PBE0-D3(BJ)//ωB97X-D3(BJ) gives Cl⁻ production by DEA to gas-phase Mg(SiH3)Cl with Mg(SiH3) as the neutral fragment (remark: not checked against measurements) a thermochemical threshold E_th(0 K) of 1.19 eV.
PBE0-D3(BJ)//ωB97X-D3(BJ) predicts that the reaction PO2(OH)(g) + e⁻ → PO2(g) + OH⁺(g) + 2e⁻ (remark: not checked against measurements) has a thermochemical threshold E_th(0 K) of 17.38 eV.
r2SCAN-D4//ωB97X-D3(BJ) gives the gas-phase dissociative ionization e⁻ + Mg(EtCp) → Mg⁺ + EtCp + 2 e⁻ (remark: not checked against measurements) a thermochemical threshold E_th(0 K) of 9.38 eV.
PBE0-D3(BJ)//ωB97X-D3(BJ) gives the reaction Ni(CO)3(OH2)(g) + e⁻ → Ni(CO)2(OH2)⁺(g) + CO(g) + 2e⁻ (remark: not checked against measurements; the double hybrid and the other functionals disagree) a thermochemical threshold E_th(0 K) of 7.84 eV.
r2SCAN-D4//ωB97X-D3(BJ) gives dissociative electron attachment to gas-phase TiF4(OH2) giving TiF3(OH2)⁻ (a weakly bound complex of fragments) + F (remark: not checked against measurements; a ground state's spin is unsure) a thermochemical threshold E_th(0 K) of 5.20 eV.
CCSD(T)//ωB97X-D3(BJ) gives the reaction Mo(C2H4)(CO)(g) + e⁻ → Mo(C2H4)⁺(g) + CO(g) + 2e⁻ (remark: not checked against measurements; a ground state's spin is unsure) a thermochemical threshold E_th(0 K) of 7.55 eV.
PBE0-D3(BJ)//ωB97X-D3(BJ) gives Co(CO)(OH2)⁻ formation through loss of neutral NO in DEA to gaseous Co(CO)(NO)(OH2) (remark: not checked against measurements; a ground state's spin is unsure) a thermochemical threshold E_th(0 K) of 1.41 eV.
B2GP-PLYP-D3(BJ)//ωB97X-D3(BJ) predicts that the gas-phase dissociative ionization e⁻ + Mo(NtBu)(OH) → Mo(OH)⁺ + NtBu + 2 e⁻ (remark: not checked against measurements) has a thermochemical threshold E_th(0 K) of 12.66 eV.
CCSD(T)//ωB97X-D3(BJ) predicts that the reaction CrF3(g) + e⁻ → CrF2⁺(g) + F(g) + 2e⁻ (remark: not checked against measurements) has a thermochemical threshold E_th(0 K) of 14.52 eV.
r2SCAN-D4//ωB97X-D3(BJ) predicts that the electron-induced heterolysis AlH2(OSiH3) → AlH2⁺ + SiH3O⁻ in the gas phase (remark: not checked against measurements) has a thermochemical threshold E_th(0 K) of 9.74 eV.
CCSD(T)//ωB97X-D3(BJ) gives the gas-phase ion-pair formation e⁻ + SiF3(OEt) → SiF2(OEt)⁺ + F⁻ + e⁻ (remark: not checked against measurements) a thermochemical threshold E_th(0 K) of 11.44 eV.
CCSD(T)//ωB97X-D3(BJ) predicts that the reaction IF4(g) + e⁻ → IF3⁺(g) + F⁻(g) + e⁻ (remark: not checked against measurements) has a thermochemical threshold E_th(0 K) of 9.58 eV.